Computed values

According to GGA-PBE, the (11-20) face of trigonal Al2 In1 Sb3 in P3m1 (film 9.0 angstroms in thickness) has an electron affinity of 3.9 eV. According to HSE, the (001) surface of CdO in Fm-3m (9.4 Å film) has an electron affinity of 4.7 eV. At the DFT-LDA level, the (0001) surface of LuOF in R-3m (6.2 Å film) shows an electron affinity of 2.3 eV. At the PBE+D3(BJ) level, the (010) surface of Li3Ga2AlO6 in C2/m (4.3 Å film) shows an electron affinity of 3.2 eV. At the PBE+D3(BJ) level, the (11-20) face of trigonal ordered CdS0.5Se0.5 in P3m1 (film 4.2 angstroms in thickness) shows an electron affinity of 3.5 eV. At the r²SCAN level, the (010) face of monoclinic N2 O1 Si1 Ti1 in Cc (film 5.8 angstroms in thickness) shows an electron affinity of 3.1 eV. According to HSE, a two-dimensional (2D) nanosheet of As1 Bi3 Ge3 Sb2 Se12 (remark: doubtful) has an electron affinity of 4.7 eV. According to DFT-LDA, a sheet of W2Se3Te in Pmn21 (1 layer) (remark: doubtful) has an electron affinity of 3.6 eV.